DFT results

Hf2GaC (R-3m), (11-20) surface, 4.9 Å film by r2SCAN -> nearest-neighbor distance averaged over all atoms 2.341 Å, extent of the slab's atomic coordinates along the surface normal 3.089 Å, shortest nearest-neighbor distance 2.154 Å
Al4BPSb4 (Cm, #8) by PBEsol -> N(E) within ~0.4 eV of EF 0.049 states/eV per atom
Sc3HfZr2Ru3Ir3 (Imm2) by MS-B86bl -> volume 16.9 A^3/atom
GeIrMgRu (F-43m, #216), Sn on the Mg site, 1 of 8 replaced by MACE-MPA-0 (machine-learned potential) -> substitution energy E_sub 0.79 eV
Ag4BiLi2Rb6Sb3 (Cm, #8) by HSE06 -> computed band gap 1.29 eV
RaCdSbF (P4/nmm), neutral F vacancy, 32-atom cell, from the pure elements by PBEsol -> formation energy E_f 5.60 eV
BaGaZn(11-20) slab (P63/mmc, #194), thickness t = 4.4 Å by r2SCAN -> nearest-neighbor distance averaged over all atoms 2.763 Å, extent of the slab's atomic coordinates along the surface normal 2.436 Å, shortest nearest-neighbor distance 2.376 Å
Sc5Pt4Ga (P4/mmm), neutral Sc-on-Pt antisite (site 2 of 2), 40-atom cell, from the pure elements by OFR2 (remark: doubtful: it includes the strain energy of another functional's geometry) -> formation energy E_f 2.44 eV